Relaxed structures from a DFT study of Al on Si's site next to a vacancy of C in SiC (P63mc); 4H polytype, on the C site with 4 Si at 1.88 to 1.90 Å and the Si site with 4 C at 1.88 to 1.89 Å

They can include metastable forms, forms that only their symmetry keeps from distorting, and reference structures, such as a clean host or a free molecule. Many lattices were held, and may come from another functional. Learned potentials proposed many of the starting structures, and made any amorphous part.

A supercell with the defect (1 Al, 79 C and 79 Si atoms, charge -1), relaxed in r2SCAN:
159
Lattice="-6.1558 10.6622 0 7.6948 -2.6655 -10.0772 -12.3116 -5.3311 0" pbc="T T T"
Si -9.232 0.001 -10.076
Si -0.009 0.006 -10.074
Si -7.635 2.66 -10.072
Si 1.477 2.666 -10.07
Si -4.451 2.594 -9.971
Si -1.714 2.604 -9.978
C -6.158 -5.334 -8.193
C -3.077 -5.334 -8.192
C -7.702 -2.667 -8.193
C -4.62 -2.666 -8.194
C -1.535 -2.671 -8.193
C 1.543 -2.678 -8.2
C 4.616 -2.677 -8.201
C -9.235 -0.001 -8.187
C -6.161 -0.001 -8.192
C -3.074 -0.003 -8.188
C 0.002 -0.006 -8.183
C 3.076 -0.004 -8.192
C -10.77 2.663 -8.192
C -7.688 2.665 -8.186
C 1.529 2.664 -8.183
C -6.148 5.324 -8.19
C -3.077 5.276 -8.181
C -0.006 5.326 -8.188
C -4.628 2.641 -8.111
C -1.529 2.643 -8.115
Si -4.617 -6.221 -7.562
Si -6.161 -3.557 -7.565
Si -3.077 -3.556 -7.565
Si 0.006 -3.564 -7.563
Si -7.698 -0.891 -7.559
Si -4.618 -0.882 -7.569
Si -1.538 -0.895 -7.556
Si 1.542 -0.903 -7.561
Si 4.613 -0.899 -7.564
Si -9.232 1.778 -7.56
Si 3.071 1.773 -7.561
Si -7.688 4.444 -7.559
Si 1.531 4.444 -7.558
Si -3.076 7.064 -7.59
Si -0.003 7.102 -7.564
Si -6.166 1.771 -7.536
Si -3.079 1.766 -7.514
Si 0.005 1.767 -7.534
Si -4.608 4.436 -7.542
Si -1.549 4.436 -7.543
C -7.692 -6.218 -5.67
C -9.236 -3.555 -5.667
C -6.157 -3.549 -5.676
C -3.08 -3.546 -5.677
C -10.774 -0.889 -5.66
C -7.697 -0.888 -5.665
C -4.619 -0.862 -5.691
C -1.538 -0.887 -5.661
C 1.544 -0.891 -5.661
C -12.312 1.777 -5.666
C -9.237 1.779 -5.664
C -10.773 4.444 -5.67
C -7.701 4.449 -5.665
C -6.154 7.108 -5.667
C -3.076 7.104 -5.675
C -6.171 1.783 -5.649
C -3.079 1.779 -5.634
C 0.007 1.77 -5.642
C -4.627 4.444 -5.642
C -1.535 4.442 -5.644
Si -4.618 -2.637 -5.074
Si -9.225 -5.331 -5.037
Si -6.147 -5.324 -5.038
Si -10.769 -2.666 -5.032
Si -7.695 -2.668 -5.044
Si -1.537 -2.667 -5.044
Si -12.312 0.002 -5.035
Si -9.234 0.001 -5.039
Si -6.159 0.01 -5.042
Si -3.079 0.005 -5.038
Si 0.005 -0.005 -5.03
Si -10.775 2.669 -5.042
Si -7.704 2.676 -5.034
Si -4.625 2.669 -5.028
Si -1.535 2.667 -5.027
Si -9.243 5.343 -5.038
Si -6.164 5.335 -5.029
Si -3.08 5.332 -5.036
Si -4.611 7.992 -5.044
Si -1.539 7.998 -5.046
C -7.693 -2.667 -3.163
C -4.616 -2.577 -3.232
C -6.163 0.026 -3.163
C -3.072 0.024 -3.16
C -13.843 2.674 -3.153
C -10.773 2.671 -3.153
C -12.295 5.346 -3.156
C -9.249 5.351 -3.159
C -7.694 7.997 -3.162
C -4.612 7.998 -3.152
C -9.216 -5.325 -3.142
C -10.769 -2.664 -3.146
C -12.31 0.005 -3.146
C -9.233 0.002 -3.15
C 0.007 -0.001 -3.142
C -7.709 2.683 -3.147
C -4.624 2.677 -3.141
C -1.536 2.673 -3.141
C -6.174 5.344 -3.135
C -3.082 5.339 -3.143
Si -10.758 -4.444 -2.516
Si -7.655 -4.441 -2.505
Si -12.308 -1.774 -2.515
Si -9.225 -1.781 -2.517
Si -6.164 -1.749 -2.541
Si -3.066 -1.75 -2.54
Si -13.851 0.895 -2.519
Si -10.77 0.892 -2.518
Si -7.699 0.904 -2.521
Si -4.617 0.896 -2.522
Si -1.533 0.895 -2.517
Si -15.382 3.557 -2.52
Si -12.3 3.575 -2.522
Si -9.248 3.581 -2.521
Si -6.168 3.565 -2.514
Si -3.08 3.56 -2.516
Si -7.733 6.225 -2.503
Si -4.628 6.224 -2.515
Si -10.768 6.346 -2.514
Si -6.156 8.88 -2.518
C -6.217 -1.747 -0.682
C -9.165 8.919 -0.682
C -10.736 -4.451 -0.621
C -12.311 -1.782 -0.623
C -9.233 -1.795 -0.623
C -13.858 0.887 -0.623
C -10.771 0.869 -0.624
C -7.7 0.9 -0.626
C -4.615 0.892 -0.63
C -1.523 0.895 -0.624
C -12.294 3.532 -0.626
C -9.256 3.543 -0.629
C -15.378 3.551 -0.624
C -6.17 3.559 -0.619
C -3.083 3.555 -0.622
C -13.732 6.204 -0.605
C -7.812 6.211 -0.604
C -4.651 6.219 -0.619
C -6.145 8.872 -0.622
Al -10.769 7.91 -0.147
Si -10.768 -2.671 -0.002
Si -7.667 -2.667 -0.009
Si -12.316 -0.007 -0.003
Si -9.227 -0.013 -0.004
Si -6.155 -0.013 -0.018
Si -3.071 -0.014 -0.019
Si -10.771 2.64 -0.001
Si -13.847 2.667 0
Si -4.624 2.665 -0.003
Si -1.539 2.664 -0.002
Si -18.453 5.323 -0.005
Si -3.097 5.331 -0.001
Si -7.717 8 -0.009
